DFT results

With MACE-MPA-0 (machine-learned potential), we obtain for Cs2Li4BiSb [Pmm2, no. 25] a lowest Γ-point phonon frequency excluding acoustic modes (imaginary reported as negative) of 32.34 cm⁻¹. With SevenNet-l3i5+D3(BJ) (machine-learned potential), we obtain for Ba2OsBiO6 [R-3, no. 148] (remark: not the ground state) a lowest Γ-point phonon frequency excluding acoustic modes (imaginary reported as negative) of 40.07 cm⁻¹. Calculations on LaFe2Ga2 [I4/mmm] with DFT-HSE06 (remark: doubtful: the result may have an error that comes from the set-up or the analysis) yield a lowest Γ-point phonon frequency excluding acoustic modes (imaginary reported as negative) of -223.4 cm⁻¹. With DFT-r2SCAN, we obtain for Ca6AgAuSn4 [I4/mmm] a lowest Γ-point phonon frequency excluding acoustic modes (imaginary reported as negative) of 36.49 cm⁻¹. Calculations on alpha-copper gallium oxide (+0.5% (10-10) biaxial strain) with DFT (LDA) yield a lowest Γ-point phonon frequency excluding acoustic modes (imaginary reported as negative) of 123.8 cm⁻¹. With bond-order (force field), we obtain for ordered CdSe0.5Te0.5 [I-42d, no. 122] (under 1.5 GPa pressure) a lowest Γ-point phonon frequency excluding acoustic modes (imaginary reported as negative) of 70.64 cm⁻¹. Calculations on CdSn2As2 [R-3m, no. 166] (under +3% shear between [11-20] and [1-100]) with DFT-PBEsol yield a lowest Γ-point phonon frequency excluding acoustic modes (imaginary reported as negative) of 60.83 cm⁻¹. Calculations on ZrTaS4 [Cm] with HSE06+D3(BJ) yield a lowest Γ-point phonon frequency excluding acoustic modes (imaginary reported as negative) of 70.99 cm⁻¹. Calculations on PdIn [Pm-3m] (-1.6% uniaxial strain along [110]) with DFT-HSE06 yield a lowest Γ-point phonon frequency excluding acoustic modes (imaginary reported as negative) of 132.9 cm⁻¹. Calculations on TiTaNbIr [F-43m] with DFT-r2SCAN yield a lowest Γ-point phonon frequency excluding acoustic modes (imaginary reported as negative) of 153.8 cm⁻¹. With DFT-PBEsol, we obtain for Y6In2GaP3 [C2/m] (-0.5% biaxial strain in the (010) plane) a lowest Γ-point phonon frequency excluding acoustic modes (imaginary reported as negative) of 51.21 cm⁻¹. With DFT-PBEsol, we obtain for V2Pd5Pt [I4/mmm] (remark: not the ground state) a lowest Γ-point phonon frequency excluding acoustic modes (imaginary reported as negative) of 52.30 cm⁻¹. Calculations on Ag2RbPS4 [I-42m, no. 121] with DFT-PBEsol yield a lowest Γ-point phonon frequency excluding acoustic modes (imaginary reported as negative) of 28.65 cm⁻¹, a mean electronic dielectric constant ε∞ of 6.329, a mean long-wavelength refractive index of 2.516 and a signed birefringence (nε − nω) of -0.163. Calculations on CuInSnSe4 [I-4, no. 82] with DFT-r2SCAN yield a lowest Γ-point phonon frequency excluding acoustic modes (imaginary reported as negative) of 62.27 cm⁻¹ and a lattice thermal conductivity in the c direction at room temperature of 5.449 W m⁻¹ K⁻¹. With DFT-HSE06, we obtain for NbAgNi4 [F-43m, no. 216] a lowest Γ-point phonon frequency excluding acoustic modes (imaginary reported as negative) of 96.13 cm⁻¹. Calculations on CdP2 [Pna21] (-2.4% biaxial strain in the (001) plane) with DFT-r2SCAN yield a lowest Γ-point phonon frequency excluding acoustic modes (imaginary reported as negative) of 56.61 cm⁻¹. With MEAM (force field), we obtain for hcp iridium (+1.2% (11-20) biaxial strain) a lowest Γ-point phonon frequency excluding acoustic modes (imaginary reported as negative) of 138.6 cm⁻¹. With PET-OMAD-S (machine-learned potential), we obtain for LiKPdH2 [I4mm] a lowest Γ-point phonon frequency excluding acoustic modes (imaginary reported as negative) of 50.25 cm⁻¹. With DFT-HSE06, we obtain for Nb3Zn2In [P4/mmm, no. 123] (in the unit cell of Hf3Zn2In) a lowest Γ-point phonon frequency excluding acoustic modes (imaginary reported as negative) of 73.88 cm⁻¹. With rVV10, we obtain for ordered TlOCl0.5I0.5 [Pmm2, no. 25] (+1.2% (001) biaxial strain) a lowest Γ-point phonon frequency excluding acoustic modes (imaginary reported as negative) of 25.80 cm⁻¹. Calculations on SrCd2Bi2 [C2/m] (on the lattice of SrZn2Bi2) with DFT-PBEsol yield a lowest Γ-point phonon frequency excluding acoustic modes (imaginary reported as negative) of 40.09 cm⁻¹. Calculations on SnPt2S4Se2 [P3m1] (-1.5% uniaxial strain along [1-100]) with HSE06+D3(BJ) yield a lowest Γ-point phonon frequency excluding acoustic modes (imaginary reported as negative) of 30.15 cm⁻¹. Calculations on MgZnGeS4 [I-4] (-2.4% uniaxial strain along [110]) with DFT-r2SCAN yield a lowest Γ-point phonon frequency excluding acoustic modes (imaginary reported as negative) of 106.0 cm⁻¹, a mean electronic dielectric constant ε∞ of 5.069 and a mean long-wavelength refractive index of 2.251. With DFT-HSE06, we obtain for Nb2AgC [R-3m, no. 166] a lowest Γ-point phonon frequency excluding acoustic modes (imaginary reported as negative) of 69.19 cm⁻¹.